DFT results

Calculations on CH2CCH adsorbed on Ir(100) with rev-vdW-DF2 yield a shortest C-Ir distance (adsorbate C, surface Ir) of 2.06 Å, a longest C-H bond length in the adsorbate of 1.10 Å and a longest carbon-carbon bond length in the adsorbate of 1.45 Å.